{"formula": "wurtzite ZnO(10-10) face after fluorination to 11.9 F atoms per nm²", "case": "surface Zn atom (bonded to 3 O, and to Cl of the adsorbate; 2.6 Å below the adsorbate-free surface's top heavy atom) beside reacted TiCl4 (split into Cl3Ti (on F, O and Zn) and Cl (on Zn)), coverage 0.75 per nm²", "xc": "HSE06 ΔSCF on r²SCAN+rVV10 geometries", "remark": "its lab check passed, but had no case like this; the surface is metastable, as it has a lower form; other products may be lower", "Zn 2p3/2 chemical shift referenced to the substrate's own Zn 2p3/2 line [eV]": 0.23}